| Crystal | Symmetry | Theory | Photodiode bandwidth [GHz] | Bandwidth-efficiency product [GHz] | Saturation current density [A/cm²] | Quantum efficiency at 355 nm [%] |
|---|---|---|---|---|---|---|
| K2SnAs2S6 | P-3 | a photodiode's simulation (drift-diffusion, with HSE06's gap and AMSET on r2SCAN's bands) | 1.38 | 1.38 | 68.5 | 100 |